Within r2SCAN+rVV10, the etch step (*C)3SiH + HCl(g) → (*C)2SiHCl + *CH (HCl breaking the Si-C back bond) on 4H-SiC(0001), with one H on each top Si atom (0.98 nm² cell) (remark: on the hexagonally stacked one of this polytype's two terraces) is found to have a ΔE_ZPE, adsorbed reactant to TS of -0.02 eV, a ΔZPE (separated reactants → TS) of -0.01 eV, a zero-point energy term in the adsorption energy of the pre-reaction complex of 0 eV and a ΔE_ZPE for forming the product from the separated reactants of 0.16 eV. Within DD-r2SCAN, a N-for-O substitution in alpha-quartz SiO₂ (space group P3₂21) (net spin 1 μB at charge 0 and 0 μB at charge -1) (remark: such values missed their lab check) is found to have a reorganization energy in charge state 0, from the optimized geometry of charge state -1 of 1.38 eV, a Huang–Rhys factor S for relaxation in charge state 0 from the geometry of charge state -1 of 22, an effective mode energy in charge state 0, one-dimensional 0/-1 configuration coordinate of 53 meV, a reorganization energy in charge state -1, from the optimized geometry of charge state 0 of 1.42 eV, a Huang–Rhys factor S for relaxation in charge state -1 from the geometry of charge state 0 of 21 and an effective mode energy in charge state -1, one-dimensional 0/-1 configuration coordinate of 59 meV. Within r2SCAN+rVV10, the reaction N-H* + HfCl4 → N-HfCl3* + HCl at a full inhibitor layer of 1,2,4-triazole (bound by triazole + NH2* → C2H2N3* + NH3; 3.4 per nm²), less one molecule per cell, on amorphous Si3N4 with 4.3 NH2 and 4.3 NH per nm² (1.16 nm² cell) (remark: an unconfirmed saddle; one patch of a glass that a learned potential made; the slab has a lower form) is found to have an atoms-in-molecules (AIM) charge of the reacting H atom at the transition state of 0.33 e, an atoms-in-molecules (AIM) charge of the reacting Hf atom at the transition state of 2.48 e and an atoms-in-molecules (AIM) charge of the reacting Cl atom at the transition state of -0.34 e. Within LAK on r2SCAN geometries, O-site-doped ZnO (P63mc, [H]/([H]+[O]) = 2.78%, N_H = 1.2×10²¹ cm⁻³) (periodic array of neutral dopants, at the undoped r2SCAN lattice, site symmetry 3m, no spin-orbit coupling) (remark: the same calculation in HSE06 missed its lab check; another form is close in energy, and other methods may prefer it) is found to have a BM shift (undoped host, RBA, same electron density n) of 1.319 eV, an optical effective mass of the undoped host in the rigid-band approximation at the same electron concentration of 0.469 m₀ and a ħω_p (unscreened, undoped host in the RBA, equal electron density) of 1.86 eV. the reaction Al(EtCp)I* → AlI* + (EtCp)* on Al/Co-terminated CoAl(110) was studied in harmonic transition-state theory on r2SCAN+rVV10//rev-vdW-DF2 (remark: the same calculation in rev-vdW-DF2 missed its lab check on barriers; the energy of spin polarization is rev-vdW-DF2's; the slab's lower magnetic state isn't used), where its log10 of the forward rate constant in s⁻¹ at 200 °C equals 6.7, its log10 of the forward rate constant in s⁻¹ at 300 °C equals 7.8, its log10 of the forward rate constant in s⁻¹ at 400 °C equals 8.6 and its lg(k_rev/s⁻¹) at 300 °C, site-normalised, unit coverages equals 8.9. the reaction Al(C2H5)3* + IrF6* → Al(C2H5)3F* + IrF5* on Al/Ir-terminated IrAl(110) was studied in harmonic transition-state theory on rev-vdW-DF2 (remark: this method missed its lab check on barriers; a bond is so stretched that an adsorbate may be little more than its pieces; the barrier may be far too high, as the path may not begin at the reactant's lowest pose; only an estimate, as no saddle converged), where its lg(k_rev/s⁻¹) at 300 °C, site-normalised, unit coverages equals -16.5. Within PBEsol, polar orthorhombic (Pca21) ZrO₂ with Ga on 6.25% of the cation sites and compensating vacancies on 1.56% of the O sites ((001) film at -1% biaxial strain, one quasi-random Zr30Ga2O63 cell) (remark: not checked against measurements) is found to have a mean static dielectric constant at fixed strain of 28.7, a static dielectric constant normal to the film at fixed strain of 36.2, a mean electronic dielectric constant of 5.45, a static dielectric tensor component ε11 at fixed strain, with 1 along the long axis a of 22.1, an ε22^S (static) of 27.8 and a polar-axis (c) static dielectric constant, strain-clamped of 36.2. Within DD-RSH-CAM, an As interstitial defect in α-Bi₂Te₃ is found to have a distance between As and its nearest neighbor Te in the +3 charge state of 2.88 Å and a distance between As and its nearest neighbor Te in the -1 charge state of 2.53 Å. Within transition-state theory with Eckart tunneling on ωB97M-V//ωB97X-D3(BJ), the formation of MoO(SiH₃)(OH)Cl₂ from MoO₂Cl₂ and SiH₄ via gas-phase addition (remark: not checked against measurements; may be far slower at low pressure) is found to have a log10 of the high-pressure-limit rate constant (cm³ molecule⁻¹ s⁻¹) at 100 °C of -37.6, a log10 of the high-pressure-limit rate constant (cm³ molecule⁻¹ s⁻¹) at 200 °C of -32.5, a log10 of the high-pressure-limit rate constant (cm³ molecule⁻¹ s⁻¹) at 300 °C of -29.1 and a log10 of the high-pressure-limit rate constant (cm³ molecule⁻¹ s⁻¹) at 400 °C of -26.7. O diffusion along the fcc Al Σ3[11̄0](112) STGB was studied in PBEsol (remark: the same calculation in r2SCAN missed its lab check), where its total activation energy for diffusion along [11̄0] equals 0.39 eV, its total activation energy for diffusion along [111̄] equals 0.93 eV, its activation energy in the easiest direction minus the bulk value equals -0.65 eV and its Qgb,min − Q_bulk + E_seg equals -0.74 eV. Within HSE06, C on B's site beside C on N's site in free-standing monolayer h-BN (remark: not checked against measurements) is found to have a formation energy when neutral (from graphite, α-B and N2 gas) of 4.77 eV. The reaction [C6H6N]* + HfCl4 → Cl* + [C6H6N]HfCl3 at a full inhibitor layer of aniline (bound by aniline + OH* → C6H6N* + H2O; 4.2 per nm²) on amorphous HfO2 with 6.7 OH per nm² (1.19 nm² cell) was studied in HSE06-D3(BJ)//r2SCAN+rVV10 (remark: not checked against measurements; from a constrained structure, not a true saddle; one patch of a glass that a learned potential made), where its TS energy relative to separated reactants equals 0.54 eV and its barrier height measured from the adsorbed state equals 1.22 eV. the 180° domain wall on the (112̄0) plane in wurtzite GaN (the armchair inversion boundary, at +2% biaxial strain across the polar axis) was studied in r2SCAN+rVV10 (remark: this method missed its lab check), where its domain-wall expansion (wall-normal) equals 6 pm. Pca2₁ ZrO₂ ((111) film at -1% biaxial strain, uniform polarization reversal with oxygen crossing the cation planes, through Pbcm) was studied in r2SCAN+rVV10, where its average anion displacement relative to the cations equals 0.674 Å and its mean effective charge of an anion over its switching displacement equals -2.02 e. An O atom (bonded to 2 In and 1 Zn; to 3 In and 1 Zn without the defect; 1.79 Å from the defect) at an O vacancy (charge +2; the missing O was bonded to 3 In; nearest metals In at 2.1 Å, In at 2.2 Å, In at 2.6 Å, In at 2.7 Å and Zn at 3.6 Å) in amorphous In-Ga-Zn oxide (In:Ga:Zn = 3:1:2) was studied in r2SCAN (remark: not checked against measurements; a learned potential made the glass; without the cell's charged background, about 0.2 eV higher per unit of positive charge; with the core hole its sign may differ), where its O 1s binding energy shift in the initial-state approximation, relative to the O mean in the pristine film equals 0.40 eV and its O 1s binding energy shift in the initial-state approximation, relative to the same atom without the defect equals 0.14 eV. Within binary-encounter-Bethe (BEB) theory on Hartree-Fock orbitals with an ωB97M-V threshold, gaseous ZnCl2(thf) (name: dichloro(tetrahydrofuran)zinc) (remark: not checked against measurements) is found to have an electron collisional ionisation rate coefficient in a Maxwellian plasma with kT_e = 2 eV of 3.2e-16 m³/s, an electron collisional ionisation rate coefficient in a Maxwellian plasma with kT_e = 3 eV of 3.1e-15 m³/s, an electron collisional ionisation rate coefficient in a Maxwellian plasma with kT_e = 5 eV of 2.2e-14 m³/s and an electron collisional ionisation rate coefficient in a Maxwellian plasma with kT_e = 10 eV of 1.2e-13 m³/s. Within ωB97M-V//r2SCAN+rVV10 with a CCSD(T) cluster correction, the reaction Ge-H* + InMe3 → Ge-InMe2* + CH4 (ligand exchange on a hydrogen-ended surface) on H-terminated Ge(100)-(2×1) with one H per dimer atom (1.28 nm² cell) (remark: not checked against measurements) is found to have an adsorption energy prior to reaction, negative for binding of -0.62 eV, an energy of the separated products relative to the separated reactants of -1.47 eV, a reaction energy to the adsorbed product state, referenced to the separated reactants, before desorption of -1.63 eV and a desorption energy of the gaseous product of 0.16 eV. the gas-phase oxidative addition Rh(MeCp) + SiH2Cl2 → Rh(SiH2Cl)(MeCp)Cl was studied in ωB97X-D3(BJ), where its q_Hirshfeld(Rh) in the product equals 0.28 e. The reaction Hf-O + NH3 → Hf-NH2 + H-O of one molecule with one Hf-O bond in amorphous HfSiO4 (at one 2.11 Å bond picked as typical, with the attacked Hf bonded to 6 O, and the leaving O to 1 Si and 2 Hf at angles of 92° and 135° to the bond, with the molecule beside it, before it reacts) was studied in r2SCAN+rVV10 (remark: a learned potential made the glass), where its net charge on the attacked Hf by Bader partitioning equals 2.68 e, its AIM charge on the departing oxygen atom equals -1.49 e, its Bader charge on the N atom of the molecule equals -1.28 e and its transferred-H Bader charge equals 0.46 e. The reaction Si2H6(g) → SiH3* + SiH3* (dissociative adsorption; SiH3 goes to the In atom and SiH3 to the P atom) at two top atoms that surface each other across a trough (bare In and bare P) on clean InP(110) surface (1.47 nm² cell) was studied in RPBE//r2SCAN+rVV10 (remark: not checked against measurements), where its adsorption energy prior to reaction (negative values indicate binding) equals 0.20 eV and its E(product) − E(separated reactants) equals 0.18 eV. Within r2SCAN+rVV10, a gain peak (mostly the symmetric C-H stretch of CH3 bonded to N) in the infrared difference spectrum (after less before, reacting groups only, field normal to the surface, 20 cm-1 line width) of the step Hf(NEtMe)4 → Hf(NEtMe)3* + NEtMe* on adsorbate-free Si(100) with tilted dimers in a p(2×2) arrangement (1.2 nm² cell) (remark: the product may have lower forms) is found to have a ν̃_harm of 2944 cm-1. F on O's site in amorphous Ga-Zn oxide (Ga:Zn = 2:1) (at an O site originally bonded to Ga at 1.80 Å, Ga at 1.84 Å, Zn at 2.13 Å) was studied in HSE06 (relaxed in HSE06) (remark: a learned potential made the glass; not checked against measurements; one site in one model), where its ΔE for filling V_O with ½F₂ (q = 0 → +1, EF = E_CBM, negative if favorable) equals -3.31 eV and its ΔE for filling V_O with ½F₂ (q = +2 → +1, EF = E_CBM, negative if favorable) equals -4.30 eV. Within r2SCAN on r2SCAN+rVV10 geometries, an N atom (in C4H12NSi; bonded to 2 C and Si, and to Ti of the surface) of the adsorbed product of the step SiMe2(NMe2)2 → SiMe2(NMe2)* + NMe2* on bare TiN(100) (coverage 0.86 per nm²) (remark: the product may have lower forms) is found to have a Bader effective charge of nitrogen in the ground state of -1.43 e. An O atom (neighbours In at 2.14 Å (which has 6 O), In at 2.21 Å (5 O), In at 2.27 Å (5 O), In at 2.36 Å (5 O); 1.92 Å from the defect) at an O vacancy (charge +2; the missing O was bonded to 2 In and 1 Zn; nearest metals In at 1.9 Å, Zn at 2.0 Å, In at 2.2 Å, In at 3.0 Å and In at 3.2 Å) in amorphous In-Zn oxide (In:Zn = 5:1) was studied in r2SCAN ΔSCF (remark: not checked against measurements; a learned potential made the glass; the structure isn't a minimum in HSE06; without the cell's charged background, about 0.2 eV higher per unit of positive charge), where its XPS chemical shift ΔEb of the O 1s level relative to its mean in the defect-free film equals 0.38 eV.